According to HSE06 hybrid DFT, a F10RbSm3(110) slab (#225) (top layer F (out of 5 F), then 2 F, 2 Sm, 4 F (out of 5 F) and Rb2Sm2F6, from the bulk band edges) (remark: 4f levels left out) has an electron affinity χ of -0.10 eV.

At the r2SCAN meta-GGA level, the (110) surface of MgZn2S3 (Cmc21) (ending in MgZnS2 over MgZnS2, from the bulk band edges) shows an electron affinity χ of 3.11 eV.

According to r2SCAN+U, a La3O7W(12-1) slab (#11) (top layer a half-occupied layer of O, then O and O, from the bulk band edges) has an electron affinity χ of 2.31 eV.

According to HSE06 hybrid DFT, a monoclinic aluminum niobate(100) slab (#12) (top layer O, then Nb, from the bulk band edges) has an electron affinity χ of 6.14 eV.

According to HSE06 hybrid DFT, the (001) surface of Na2Ni(SO4)2·4H2O (P21/c) (ending in O over H, from the bulk band edges) has an electron affinity χ of 1.94 eV.

At the HSE06 hybrid DFT level, a niobium oxide diiodide(100) slab (#5) (top layer I, then I and Nb2O2, from the bulk band edges) shows an electron affinity χ of 4.15 eV.

At the r2SCAN meta-GGA level, the (0001) surface of BiRuSbO6 (P-31c) (ending in half a plane of Bi over 3 O, from the bulk band edges) shows an electron affinity χ of 3.74 eV.

At the HSE06 hybrid DFT level, an ilmenite magnesium metastannate(10-14) slab (top layer a half-occupied layer of O, then 2 O and MgSn, from the bulk band edges) shows an electron affinity χ of 4.17 eV.

At the HSE06 hybrid DFT level, a Sn2Te5(001) slab (#12) (top layer a half-occupied layer of Te, then Te and Sn, from the bulk band edges) shows an electron affinity χ of 4.41 eV.

At the HSE06 hybrid DFT level, a Ba2O6TeZn(01-12) slab (#166) (top layer Ba, then O, from the bulk band edges) shows an electron affinity χ of 1.65 eV.

According to r2SCAN meta-GGA, the (110) surface of LiO3 (Imm2) (ending in O over LiO, from the bulk band edges) has an electron affinity χ of 4.92 eV.

At the r2SCAN meta-GGA level, a beryllium sulfide(110) slab (#136) (top layer a half-occupied layer of Be2S2, then Be, from the bulk band edges) shows an electron affinity χ of 2.93 eV.

According to HSE06 hybrid DFT, a weberite-type Gd3NbO7(110) slab (#20) (top layer O, then O, O and O, from the bulk band edges) has an electron affinity χ of 3.15 eV.

At the r2SCAN meta-GGA level, a Ba2Nb6O21Te2(20-1) slab (#12) (top layer a half-occupied layer of O, then 3 O, from the bulk band edges) shows an electron affinity χ of 4.50 eV.

According to r2SCAN+U, an O6SrW2(021) slab (#12) (top layer O, then O and W, from the bulk band edges) has an electron affinity χ of 3.15 eV.

According to r2SCAN meta-GGA, a carbon(110) slab (#227) (top layer C, then C, from the bulk band edges) has an electron affinity χ of 2.04 eV. When the (110) surface of C (Fd-3m) is measured, the electron affinity is 1.4 eV (diamond, single crystal, (110) face, oxygen-terminated surface, UPS).

At the HSE06 hybrid DFT level, a tetragonal red lead(100) slab (top layer Pb (out of PbO2), then 2 O (out of PbO2) and Pb, from the bulk band edges) shows an electron affinity χ of 3.15 eV.

According to r2SCAN meta-GGA, a B2Be2CaFKO6(0001) slab (#163) (top layer KF, then Be, from the bulk band edges) has an electron affinity χ of -1.21 eV.

According to HSE06 hybrid DFT, a rhombohedral bismuth selenide(0001) slab (#166) (top layer Se, then Bi, from the bulk band edges) has an electron affinity χ of 5.06 eV.

At the r2SCAN+U level, an AgCrCuF6(11-1) slab (#15) (top layer a half-occupied layer of Ag, then F and Cu, from the bulk band edges) shows an electron affinity χ of 5.30 eV.

At the r2SCAN meta-GGA level, a magnesium hafnate(0001) slab (#148) (top layer Mg, then 3 O, from the bulk band edges) shows an electron affinity χ of 0.40 eV.

At the HSE06 hybrid DFT level, an AlBCu2Se4(102) slab (#82) (top layer Se, then Cu2AlBSe2, from the bulk band edges) shows an electron affinity χ of 3.26 eV.

At the r2SCAN+rVV10 level, the (100) surface of ScAs3S6 (P21/m) (ending in As over 2 S, from the bulk band edges) shows an electron affinity χ of 4.41 eV.

At the r2SCAN+rVV10 level, a BaCaP2Zn(100) slab (#36) (top layer BaCaP2Zn, then BaCaP2Zn, from the bulk band edges) shows an electron affinity χ of 2.82 eV.